Calculated properties

Q: What does transition-state theory on optB88-vdW//r2SCAN+rVV10 give for the reaction O-H* + AlCl3 → O-AlCl2* + HCl at a full inhibitor layer of (dimethylamino)trimethylsilane (bound by SiMe3(NMe2) + H* → SiC3H9* + C2H7N; 2.8 per nm²), less one molecule per cell, on amorphous SiO2 with 4.1 OH per nm² (1.45 nm² cell, gas at 10 Pa) (remark: not checked against measurements; one patch of a glass that a learned potential made; the slab has a lower form; with estimated vibrations)?
A: The log10 of the net rate per site in s⁻¹, ignoring competing reactions (150 °C) is 4.3, the log10 of the net rate per site in s⁻¹, ignoring competing reactions (250 °C) is 4.3 and the log10 of the net rate per site in s⁻¹, ignoring competing reactions (350 °C) is 4.3.